Simulation summary

Compound; Space group; System; Method; Remark; Relaxation volume (charge -1, Fermi level at the valence band top) [Å³]; Relaxation volume (charge -1, Fermi level at the conduction band bottom) [Å³]; Slope of the formation energy with tensile biaxial strain in the (001) plane (charge -1, Fermi level at the valence band top) [meV/%]; Slope of the formation energy with tensile strain under uniaxial stress along [100] (charge -1, Fermi level at the valence band top, minimum over orientations) [meV/%]; Slope of the formation energy with tensile strain under uniaxial stress along [100] (charge -1, Fermi level at the valence band top, maximum over orientations) [meV/%]
α-quartz SiO2; No. 154; gallium-on-silicon substitution complexed with a tin-on-silicon substitution, lowest-energy configuration for each charge state; r2SCAN; "the pair may not be bound; not checked against measurements"; 23.2; 8.3; -110; -77; -18